According to DFT (r2SCAN), Ti₄In₂N₃ (space group P-3m1, #164) has a magnetization M of 0.00 μB per atom.

According to r²SCAN+rVV10, InPdTe₂ (space group P-3m1, #164) has a magnetization M of 0.00 μB per atom.

According to DFT (r2SCAN), TiGaScZnO₆ (space group P2/m, #10) has a mean atomic volume of 11.4 Å3/atom.

At the r²SCAN+rVV10 level, ZnAg₂SiS₄ (space group I-42m, #121) shows a ΔEf of -0.57 eV atom⁻¹.